First-principles data

Task: estimate the r²SCAN result for Na₂Cu₃Ge₄O₁₂ (space group No. 2).
Answer: elastic constant C44 33.9 GPa, elastic constant C55 48.7 GPa, elastic constant C66 42.5 GPa, elastic constant C14 -4.8 GPa, elastic constant C15 -21.3 GPa and elastic constant C16 28.4 GPa

Task: estimate the r²SCAN+rVV10 result for arsenic dioxide (space group No. 2).
Answer: elastic constant C24 -3.1 GPa, elastic constant C25 -8.8 GPa, elastic constant C26 12.3 GPa, elastic constant C34 -35.7 GPa, elastic constant C35 7.0 GPa and elastic constant C36 -4.9 GPa

Task: estimate the r²SCAN result for calcium thioaluminate (space group No. 70).
Answer: elastic constant C44 14.0 GPa, elastic constant C55 25.1 GPa and elastic constant C66 32.2 GPa

Q: What does r²SCAN+rVV10 give for tartaric acid (space group No. 2)?
A: The elastic constant C24 is 7.9 GPa, the elastic constant C25 is -7.3 GPa, the elastic constant C26 is -17.3 GPa, the elastic constant C34 is 8.1 GPa, the elastic constant C35 is -17.5 GPa and the elastic constant C36 is -13.2 GPa.